DFT results

We ran r2SCAN with spin–orbit coupling on the zirconium titanium palladium antimonide Zr₂TiPd₄Sb₄ [I4̄2m] (remark: The undoped crystal's own electrons and holes change the coefficient by 10 μV/K or more up to 10¹⁸ per cm³ at 600 K and up to 10¹⁹ at 900 K, and the second set's often at heavier doping and lower temperature too. Those values hang on the gap, and on giving electrons and holes the same relaxation time. HSE06 gives these bands a gap of 0.79 eV) and found that its intrinsic carrier concentration ni at T = 300 K is 1.5e+14 cm⁻³, its intrinsic carrier concentration ni at T = 600 K is 2.9e+17 cm⁻³ and its intrinsic carrier concentration ni at T = 900 K is 5.4e+18 cm⁻³.
When CdBe4Te5 [I-4m2] is calculated with r2SCAN with spin–orbit coupling, the intrinsic carrier concentration ni at T = 900 K is 5.2e+14 cm⁻³.